Task: estimate the GGA-PBEsol result for AlLaO8Ta2 (#44).
Answer: bulk modulus K 153 GPa

Q: What does MACE-MPA-0 (machine-learned potential) give for MgSc2SiO6 (R-3)?
A: The bulk modulus K is 142 GPa.

Task: estimate the MACE-MPA-0 (machine-learned potential) result for Br5Na2Tl3 (#12).
Answer: bulk modulus K 16 GPa

Task: estimate the GFN1-xTB (tight binding) result for As2Ga4InP3 (#160).
Answer: bulk modulus K 66 GPa